DFT results

Compound & System & Functional & Remark & Result \\
\hline
a-InGaZnO$_{4}$ & Ga atom (bonded to 4 O; 2.93 Å from the defect) at interstitial H (charge -1; as a hydroxyl; nearest metals Ga at 2.4 Å, Ga at 2.5 Å, Ga at 2.7 Å, In at 2.8 Å and Ga at 2.9 Å) & HSE06 on r2SCAN geometries & such values missed their lab check; a learned potential made the glass; it may ionize in a larger cell; metals trap two of the electrons, and in HSE06 such forms are almost never as stable as charge +1 & quadrupole coupling C_Q of ⁷¹Ga 14.6 MHz \\
amorphous gallium-zinc oxide (2:1 Ga:Zn) & Ga atom (bonded to 4 O at 1.82 to 1.89 Å), non-defective cell, melt-quench realization 2 & HSE06 on r2SCAN geometries & such values missed their lab check; a learned potential made the glass & quadrupole coupling C_Q of ⁷¹Ga 19.6 MHz \\
amorphous indium-gallium oxide (1:5 In:Ga) & Ga atom (bonded to 4 O; 3.81 Å from the defect) at an O vacancy holding two H (charge 0; as two H on metals; the missing O was bonded to 3 Ga; nearest metals Ga at 2.0 Å, Ga at 2.0 Å, Ga at 2.5 Å, Ga at 3.2 Å and Ga at 3.6 Å) & r2SCAN & such values missed their lab check; a learned potential made the glass & quadrupole coupling C_Q of ⁷¹Ga 20.5 MHz; field-gradient asymmetry η 0.06 \\
amorphous gallium-zinc oxide (5:1 Ga:Zn) & Ga atom (bonded to 4 O at 1.81 to 1.88 Å), non-defective cell, melt-quench realization 1 & LAK on r2SCAN geometries & such values missed their lab check; a learned potential made the glass & quadrupole coupling C_Q of ⁷¹Ga -10.4 MHz \\
a-InGaZnO (In:Ga:Zn = 1:3:2) & Ga atom (neighbours O at 1.85, 1.86 and 1.87 Å; H at 1.57 Å; nearest metal Ga at 3.03 Å; 1.57 Å from the defect) at interstitial H (charge -1; as H on metal; nearest metals Ga at 1.6 Å, Ga at 2.4 Å, Zn at 2.4 Å, Ga at 2.8 Å and Zn at 2.9 Å) & HSE06 on r2SCAN geometries & such values missed their lab check; a learned potential made the glass; usually not the lowest form at this charge; includes a lasting rearrangement of the glass & quadrupole coupling C_Q of ⁷¹Ga -18.8 MHz; field-gradient asymmetry η 0.63 \\
amorphous indium-gallium oxide (1:1 In:Ga) & Ga atom (bonded to 4 O; to 5 O without the defect; 2.34 Å from the defect) at interstitial H (charge +1; as a hydroxyl; nearest metals Ga at 2.3 Å, Ga at 2.3 Å, Ga at 2.5 Å, Ga at 2.9 Å and In at 3.2 Å) & HSE06 on r2SCAN geometries & such values missed their lab check; a learned potential made the glass & quadrupole coupling C_Q of ⁷¹Ga 23.0 MHz \\
a-InGaZnO (In:Ga:Zn = 4:1:1) & Ga atom (bonded to 5 O at 1.93 to 1.99 Å), non-defective cell, melt-quench realization 1 & r2SCAN & such values missed their lab check; a learned potential made the glass & quadrupole coupling C_Q of ⁷¹Ga 16.8 MHz; field-gradient asymmetry η 0.55 \\
a-Ga$_{2}$O$_{3}$ & Ga atom (bonded to 5 O; 3.46 Å from the defect) at interstitial H (charge -1; as H on metal; nearest metals Ga at 1.6 Å, Ga at 2.8 Å, Ga at 2.9 Å, Ga at 3.0 Å and Ga at 3.2 Å) & HSE06 on r2SCAN geometries & such values missed their lab check; a learned potential made the glass; usually not the lowest form at this charge & quadrupole coupling C_Q of ⁷¹Ga 13.3 MHz \\
a-InGaZnO (In:Ga:Zn = 2:1:2) & Ga atom (bonded to 4 O; 2.65 Å from the defect) at interstitial H (charge +1; as a hydroxyl; nearest metals Ga at 2.3 Å, Zn at 2.5 Å, In at 2.5 Å, Ga at 2.6 Å and Zn at 2.9 Å) & r2SCAN & such values missed their lab check; a learned potential made the glass & quadrupole coupling C_Q of ⁷¹Ga 17.9 MHz; field-gradient asymmetry η 0.71 \\
a-InGaZnO (In:Ga:Zn = 1:4:1) & Ga atom (bonded to 4 O; to 5 O without the defect; 1.72 Å from the defect) at an O vacancy (charge 0; the missing O was bonded to 1 In and 2 Ga; nearest metals Ga at 1.6 Å, Ga at 1.7 Å, In at 2.0 Å, Ga at 3.0 Å and Ga at 3.3 Å) & r2SCAN & such values missed their lab check; a learned potential made the glass & quadrupole coupling C_Q of ⁷¹Ga -7.7 MHz; field-gradient asymmetry η 0.72 \\
a-InGaZnO (In:Ga:Zn = 2:2:1) & Ga atom (bonded to 4 O; 3.73 Å from the defect) at interstitial H (charge -1; as H on metal; nearest metals In at 1.8 Å, Ga at 2.7 Å, In at 2.9 Å, Ga at 3.3 Å and Ga at 3.7 Å) & HSE06 on r2SCAN geometries & such values missed their lab check; a learned potential made the glass; usually not the lowest form at this charge; includes a lasting rearrangement of the glass & quadrupole coupling C_Q of ⁷¹Ga 9.3 MHz \\
amorphous In-Ga-Zn oxide (In:Ga:Zn = 4:2:3) & Ga atom (bonded to 5 O at 1.86 to 2.14 Å), defect-free, quenched sample 3 & LAK on r2SCAN geometries & such values missed their lab check; a learned potential made the glass & quadrupole coupling C_Q of ⁷¹Ga -18.3 MHz \\
amorphous In-Ga oxide (In:Ga = 1:2) & Ga atom (bonded to 5 O at 1.87 to 1.99 Å), defect-free, quenched sample 2 & LAK on r2SCAN geometries & such values missed their lab check; a learned potential made the glass & quadrupole coupling C_Q of ⁷¹Ga -6.1 MHz \\
amorphous Ga-Zn oxide (Ga:Zn = 1:1) & Ga atom (bonded to 4 O; 3.57 Å from the defect) at interstitial H (charge -1; as H on metal; nearest metals Zn at 1.6 Å, Ga at 2.2 Å, Ga at 2.4 Å, Ga at 2.9 Å and Ga at 3.0 Å) & LAK on r2SCAN geometries & such values missed their lab check; a learned potential made the glass; usually not the lowest form at this charge; the sign means little, as η is near 1 & quadrupole coupling C_Q of ⁷¹Ga 13.7 MHz \\
a-InGaZnO (In:Ga:Zn = 3:1:2) & Ga atom (bonded to 5 O; 2.43 Å from the defect) at an O vacancy holding two H (charge +2; as one H on metal and a hydroxyl; the missing O was bonded to 2 In and 1 Ga; nearest metals In at 2.1 Å, In at 2.4 Å, Ga at 2.4 Å, Ga at 3.2 Å and Zn at 3.5 Å) & r2SCAN & such values missed their lab check; a learned potential made the glass & quadrupole coupling C_Q of ⁷¹Ga 19.2 MHz; field-gradient asymmetry η 0.84 \\
amorphous In-Ga-Zn oxide (In:Ga:Zn = 2:1:1) & Ga atom (bonded to 4 O; 3.82 Å from the defect) at interstitial H (charge +1; as a hydroxyl; nearest metals Ga at 2.4 Å, In at 2.7 Å, In at 2.8 Å, Ga at 2.9 Å and Zn at 3.0 Å) & LAK on r2SCAN geometries & such values missed their lab check; a learned potential made the glass & quadrupole coupling C_Q of ⁷¹Ga 8.2 MHz \\
amorphous In-Ga-Zn oxide (In:Ga:Zn = 1:3:6) & Ga atom (bonded to 5 O; 3.49 Å from the defect) at interstitial H (charge -1; as H on metal; nearest metals Ga at 1.6 Å, Zn at 1.9 Å, Ga at 2.5 Å, Zn at 3.2 Å and Zn at 3.5 Å) & HSE06 on r2SCAN geometries & such values missed their lab check; a learned potential made the glass; usually not the lowest form at this charge; the sign means little, as η is near 1 & quadrupole coupling C_Q of ⁷¹Ga -13.0 MHz \\
a-InGaZnO (In:Ga:Zn = 1:1:4) & Ga atom (bonded to 4 O; 3.16 Å from the defect) at an O vacancy holding one H (charge +1; as H on metal; the missing O was bonded to 2 Ga and 1 Zn; nearest metals Zn at 1.9 Å, Ga at 1.9 Å, Ga at 1.9 Å, Ga at 3.2 Å and Ga at 3.4 Å) & HSE06 on r2SCAN geometries & such values missed their lab check; a learned potential made the glass & quadrupole coupling C_Q of ⁷¹Ga -8.4 MHz \\
a-InGaZnO (In:Ga:Zn = 1:1:2) & Ga atom (bonded to 4 O; 2.59 Å from the defect) at an O vacancy (charge 0; the missing O was bonded to 2 In and 1 Ga; nearest metals In at 2.0 Å, In at 2.4 Å, Ga at 2.6 Å, Zn at 3.1 Å and In at 3.8 Å) & r2SCAN & such values missed their lab check; a learned potential made the glass & quadrupole coupling C_Q of ⁷¹Ga 27.9 MHz; field-gradient asymmetry η 0.83 \\
amorphous gallium-zinc oxide (1:2 Ga:Zn) & Ga atom (bonded to 4 O; 3.66 Å from the defect) at an O vacancy holding one H (charge +1; as H on metal; the missing O was bonded to 2 Ga and 2 Zn; nearest metals Ga at 1.7 Å, Zn at 2.5 Å, Zn at 2.7 Å, Zn at 3.4 Å and Ga at 3.6 Å) & r2SCAN & such values missed their lab check; a learned potential made the glass; includes a lasting rearrangement of the glass & quadrupole coupling C_Q of ⁷¹Ga 29.6 MHz; field-gradient asymmetry η 0.84 \\
a-InGaZnO (In:Ga:Zn = 3:2:1) & Ga atom (neighbours O at 1.88, 1.89, 1.92 and 2.00 Å; H at 1.70 Å; nearest metal Zn at 3.02 Å; 1.7 Å from the defect) at an O vacancy holding one H (charge -1; as H on metal; the missing O was bonded to 2 In and 2 Ga; nearest metals In at 2.0 Å, In at 2.3 Å, Ga at 2.3 Å, Ga at 2.3 Å and In at 2.9 Å) & r2SCAN & such values missed their lab check; a learned potential made the glass; it may ionize in a larger cell; metals trap two of the electrons, and in HSE06 such forms are almost never as stable as charge +1 & quadrupole coupling C_Q of ⁷¹Ga 17.9 MHz; field-gradient asymmetry η 0.34 \\